DFT results

* otherwise clean Si(001)-2×1 at ε∥ = +1.5%, reaction Cl* + H* → HCl(g) (recombinative desorption) at the two atoms of one dimer (Si-Cl and Si-H), 2.44 nm² supercell: r²SCAN+rVV10 (remark: this method missed its lab check on barriers; a lower path may exist; no saddle was found) E_act 2.95 eV, E_a,overall incl. desorption (largest energy increase from any state to a later one) 2.95 eV
* amorphous SiO2 surface bearing 4.1 OH groups per nm², reaction C2H5O* + H2 → EtOH + H* at a full inhibitor layer of ethanol (bound by EtOH + OH* → C2H5O* + H2O; 3.4 per nm²), surface cell area 1.45 nm²: ωB97M-V//r²SCAN+rVV10 (remark: r2SCAN+rVV10 missed its lab check on layers' densities and losses; one patch of a glass that a learned potential made; the saddle covers only part of the step; the slab has a lower form) transition-state energy relative to the adsorbed state 2.36 eV, saddle-point energy relative to the isolated reactants 2.24 eV